DFT results

[r2SCAN+U] BaVSi2O7 (space group #63): mean electron mass = 22.00 m_e
[r2SCAN+U+rVV10] NH4Fe(HCO2)Cl2 (space group #15): mean electron mass = 10.00 m_e